Within MACE-MPA-0 (machine-learned potential), the neutral v_Co defect (next to 9 Co and 3 Ni) in Co2NiCu (P3m1, #156) (36-atom host supercell, chemical potentials taken from the elemental phases) is found to have a defect formation enthalpy ΔHf of 1.63 eV.

The neutral v_C defect (site 2 of 3) in SnSi5C6 (P-4m2, #115) (48-atom host supercell, chemical potentials taken from the elemental phases) was studied in PBEsol, where its defect formation enthalpy ΔHf equals 3.90 eV.

The Au_Pd defect (12-fold site) in Pd7SnP2 (Fmmm, #69) (1 in every 21 substituted) was studied in PBEsol, where its ΔE_sub equals 0.86 eV.

The neutral v_Ra defect in RaSr2S3 (P-3m1, #164) (24-atom host supercell, chemical potentials taken from the elemental phases) was studied in LDA, where its defect formation enthalpy ΔHf equals 6.92 eV.

Fe3Co2Ni7 (C2, #5) was studied in SevenNet-0 (machine-learned potential), where its K0 equals 165 GPa.

Sc2GeTe4(001) surface (P-1, #2) (6.4 Å thick film) was studied in r2SCAN+SOC (remark: doubtful: it includes the strain energy of another functional's geometry), where its surface energy equals 0.56 J/m^2.

The neutral Ga_i defect in InGa3P3Sb (Pmm2, #25) (simulation box of 32 atoms) was studied in r2SCAN, where its maximum atomic displacement in the host lattice equals 0.233 Å.

The (010) surface of PbSn5Te6 (C2/m) (6.7 Å film) was studied in HSEsol (remark: doubtful: it includes the strain energy of another functional's geometry), where its surface energy equals 0.53 J/m^2.

CoRh3As4P4 (P1, #1) was studied in WC, where its mh* (harmonic average over directions) equals 0.236 m_e.

Within HSE06, the (110) surface of Y3Ru2Zn (P4/mmm) (9.6 Å film) is found to have a calculated band gap of 0.00 eV.

Within PET-OMat-S (machine-learned potential), the Pb_Bi defect (site 2 of 3) in BaSrMg2Bi4 (I4mm, #107) (1 in every 20 substituted) is found to have a ΔE_sub of 0.76 eV.

Within r2SCAN, CaLa2P (R-3m, #166) is found to have a ΔEf of -0.83 eV atom⁻¹.

ordered Ta0.8Nb0.2(001) surface (I4/m, #87) (6.6 Å thick film) was studied in r2SCAN, where its electron work function equals 3.79 eV.

The neutral S_W defect in NbWMoS6 (P3m1, #156) (simulation box of 36 atoms) was studied in r2SCAN+D3(BJ), where its DOS near EF (about ±0.4 eV) equals 0.352 states/eV per atom.

MgHf2In3(100) surface (Cmmm, #65) (4.2 Å thick film) was studied in PBEsol, where its electron work function equals 3.83 eV.

Within PBEsol, the (10-10) surface of GdCuCd (P-62m) (12.8 Å film) is found to have a magnetic moment of 2.46 μB/atom.